Simulation summary

- SiO2 on (110)-oriented Si, Si atom (bonded to 3 O at 1.62 to 1.64 Å and 1 Si at 2.54 Å; 1.4 Å from the defect's centre; 2.2 Å into the amorphous SiO2 from the interface) at an O vacancy (charge 0; 0.9 Å into the amorphous SiO2 from the interface) in a stack: HSE06 ΔSCF (remark: atoms' shifts narrowly missed their lab check; one small model of the interface; the frozen core made Si's shifts 12% too large in test molecules) ΔEB(Si 2p) relative to the same atom in the defect-free system -0.76 eV
- SiO2/4H-SiC structure with polar interfaces, Si atom (bonded to 3 O at 1.64 to 1.67 Å and 1 Si at 2.63 Å; 1.3 Å from the defect's centre; 3.6 Å into the amorphous SiO2 from the interface at the C face (000-1) of 4H-SiC) at an O vacancy (charge 0; 2.5 Å into the amorphous SiO2 from the interface at the C face (000-1) of 4H-SiC) in a stack: PBEsol ΔSCF on HSE06 geometries (remark: atoms' shifts narrowly missed their lab check; one small model of the interface; the frozen core made Si's shifts 12% too large in test molecules; includes this model's interface dipole) Si 2p XPS peak shift toward higher binding energy relative to the mean line inside defect-free 4H-SiC 1.60 eV, Si 2p initial-state shift with respect to the average binding energy in the interior of the 4H-SiC without the defect 0.98 eV, final-state contribution to the Si 2p core-level shift relative to the mean line inside defect-free 4H-SiC 0.62 eV
- HfO2/SiO2 gate stack on Si(001), Si atom (bonded to 3 Si at 2.34 to 2.40 Å and 1 Al at 2.38 Å; bonded to the added Al; 1.7 Å into the Si from the Si/SiO2 interface at the channel's upper face) at a Si dangling bond (backed by two Si and one O) with Al in place of the Si (charge 0; 0.7 Å into the Si from the Si/SiO2 interface at the channel's upper face) in a stack: HSE06 ΔSCF (remark: atoms' shifts narrowly missed their lab check; one small model of the interface; the frozen core made Si's shifts 12% too large in test molecules) Si 2p core-level shift relative to the mean binding energy inside defect-free Si -0.39 eV
- HfO2/SiO2 on (001) Si0.75Ge0.25 coherently strained to silicon, Si atom (bonded to 1 H at 1.48 Å, 2 Si at 2.35 Å and 1 Ge at 2.39 Å; bonded to the added H; 1.5 Å into the Si0.75Ge0.25 from the Si0.75Ge0.25/SiO2 interface at the channel's upper face) at a Si vacancy with added 2 H (charge 0; 2.5 Å into the Si0.75Ge0.25 from the Si0.75Ge0.25/SiO2 interface at the channel's upper face) in a stack: PBEsol ΔSCF on HSE06 geometries (remark: atoms' shifts narrowly missed their lab check; one small model of the interface; the alloy is an ordered stand-in; the frozen core made Si's shifts 12% too large in test molecules) Si 2p XPS chemical shift relative to the average binding energy inside defect-free Si0.75Ge0.25 -0.24 eV, Si 2p core-level shift in the initial-state approximation, relative to the average for atoms inside the Si0.75Ge0.25 in the absence of the defect -0.51 eV, ΔEB(Si 2p), final-state component, referred to the average line inside the Si0.75Ge0.25 in the defect-free structure 0.27 eV